Calculations on a (110)-oriented film of WO2 (≈10-Å-thick layer) with DFT (PBEsol) yield a WF of 4.89 eV. With DFT (PBE), we obtain for the (001) surface of Ta2NbC3 (space group I4/mmm) (6.7 Å film) a WF of 3.58 eV.